Computed values

Crystal, Space group, Case, Theory, Result
CsMgSb, "P4/nmm, #129", -, DFT-PBEsol, directional harmonic mean hole mass ⟨1/m_h*⟩⁻¹ 0.487 mₑ; G_VRH 12.50 GPa; Young's modulus (Voigt–Reuss–Hill average) 30.89 GPa; elastic constant C11 47.27 GPa; elastic constant C12 6.43 GPa
YCuMnGe2, "I-4m2, #119", uniaxial strain ∥ [110]: +0.75%, DFT-HSE06, calculated energy band gap 0.00 eV